Simulation summary

Compound & Space group & System & Theory & Computed smallest direct gap [eV] \\
\hline
ordered Si$_{0.5}$Ge$_{0.5}$ & Ama2 & +1.6% [100] uniaxial strain & PBE0 & 1.658 \\
ordered MgGe$_{0.5}$Si$_{0.5}$O$_3$ & R3 & - & HSE03 & 6.446 \\